Se vacancy with added F close to the interface between amorphous Al2O3 and the underlying monolayer WSe2, 1.6 Å into the monolayer WSe2 from interface 1 | r2SCAN+rVV10 (remark: one site in one model; not checked against measurements) | binding energy (positive if bound) relative to interstitial F 0.1 Å into the amorphous Al2O3 (Fermi level at the CBM of monolayer WSe2) 0.68 eV